First-principles data

crystal  space group  theory  N(E) within ~0.2 eV of EF [states/eV per atom]
SrZn₂GaSi  I4mm  r2SCAN+D4  0.230